First-principles data

According to PBE0@PBE, ordered InGa<sub>0.5</sub>Al<sub>0.5</sub>O<sub>3</sub> in P-6m2, No. 187 has a calculated largest energy gap near the Fermi level of 4.203 eV and a calculated E<sub>gap</sub> (HOMO-LUMO) of 4.203 eV.
At the r2SCAN meta-GGA level, the (001) surface of Ta<sub>2</sub>NbGe<sub>6</sub> in C222, No. 21 (13.6 Å thick) (remark: doubtful: it includes the strain energy of another functional's geometry) shows an E<sub>surf</sub> of 1.9 J/m².
At the DFT (PBE) level, the (100) surface of TiNbGe<sub>2</sub>Si<sub>2</sub> in C2, No. 5 (4.3 Å thick) shows a mean nearest-neighbor separation of 2.549 angstrom, a film thickness measured between the outermost atomic centers of 2.540 angstrom and a minimum interatomic distance of 2.461 angstrom.
At the DFT (PBE) level, a neutral native Pt interstitial in PtNi<sub>3</sub>Ge<sub>2</sub>Si<sub>2</sub> in Pm, No. 6 (32-atom host supercell) shows a maximum displacement of a host atom from its unrelaxed position of 2.457 angstrom.
At the DFT (PBE) level, the (100) surface of WP2 in C2/m (11.1 Å film) shows an electronic density of states near the Fermi level (within about 0.2 eV) of 0.428 states/eV per atom.
At the GFN1-xTB (tight binding) level, ordered In<sub>0.8</sub>Al<sub>0.2</sub>P in R3m, No. 160 shows a C44 of 23.89 GPa.
At the revPBE level, the (111) surface of Fe3Ge in Pm-3m (4.1 Å film) (remark: doubtful: it includes the strain energy of another functional's geometry) shows an E<sub>surf</sub> of 1.3 J/m².
At the r2SCAN+D3(BJ)-ATM level, InAl2P2As in P3m1 shows a calculated largest energy gap near the Fermi level of 1.680 eV and a calculated E<sub>gap</sub> (HOMO-LUMO) of 1.680 eV.